DFT results

HfFe5 in No. 216, (001) in-plane biaxial strain of +2%, no out-of-plane cell relaxation
functional: PBEsol+DMFT
long-time d-shell moment in the paramagnet (maximum over sites): 2.437 Bohr magnetons
maximum short-time (τ = 0) d-shell moment: 2.712 Bohr magnetons

Pt2S3Te in P3m1
functional: DFT-LDA
remark: doubtful: it relaxed to a cell whose proportions differ from the given one's by over 8%
ΔH_f: -0.45 eV atom⁻¹

HfPtGe in P-62m
functional: SCAN
ΔH_f: -1.05 eV atom⁻¹

Li2InGaSe4 in I-42m
functional: DFT (r2SCAN)
mean atomic volume: 24.7 Å^3/atom